Crystal	Symmetry	System	Theory	Result
KHCl2	I4/mcm	on the lattice of KHBr2	PBEsol	low-frequency dielectric constant 19.1
ordered Mg$_{0.4}$Cd$_{0.2}$Zn$_{0.4}$Te	I-4m2, No. 119	-	LDA	CBM effective mass 0.11 m₀
θ-MnN	-	-	HSE06	cell volume per atom 9.4 Å3/atom
Y$_2$AsSe	Pmmn, No. 59	-	r2SCAN	formation energy from the elements -2.00 eV/atom